rev-vdW-DF2 run on SiN(CH3)2 adsorbed on Co/Si-terminated CoSi2(110) finished: sum of net atomic Bader charges over the adsorbate = 0.25 e, work-function difference between the surface with and without the adsorbate, one adsorbate per 1.21 nm² = -0.68 eV, top harmonic vibrational frequency of the adsorbed species = 2979 cm-1
r²SCAN+rVV10 run on α-cristobalite SiO2(101) surface with 4.9 OCH3 groups per nm², surface C atom (bonded to 3 H, and to C of the adsorbate; 0.4 Å above the adsorbate-free surface's top heavy atom) beside reacted AlMe2Cl (split into CH3AlCl (on O) and C2H6 (with CH3 from the slab, with no bond to the surface)), coverage = 0.61/nm2 (remark: other products may be lower) finished: length of the C–H bond = 1.09 Å, distance from C to the bonded C atom of the adsorbate = 1.52 Å